{"compound": "amorphous InGaZnO4 (cooled at 3 K/ps)", "system": "O atom (bonded to 1 In and 2 Ga; 3.89 Å from the defect) at an O vacancy (charge 0; the missing O was bonded to 1 In, 1 Ga and 1 Zn; nearest metals In at 1.7 Å, Zn at 2.0 Å, Ga at 2.1 Å, Zn at 2.8 Å and Ga at 3.1 Å)", "method": "LAK on r2SCAN geometries", "remark": "such values missed their lab check; a learned potential made the glass; it may ionize in a larger cell", "quadrupole coupling C_Q of ¹⁷O [MHz]": 3.47}